{"formula": "Sn2TaNbO7", "sg": "Cm, no. 8", "xc": "HSE", "remark": "doubtful: it includes the strain energy of another functional's geometry", "energy of mixing from Sn2Nb2O7 and Sn2Ta2O7 in the C2/m structure [meV/atom]": 0.211}